Simulation summary

compound	space group	method	density [g/cm³]	mean distance to the nearest neighbour [Å]	lattice constant a [Å]	lattice constant b [Å]	lattice constant c [Å]	mean distance from the Au site to its 6 nearest neighbours [Å]
GaAuCl4	C2/m	PBE+D3(BJ)	4.823	2.440	11.66	3.555	6.959	2.774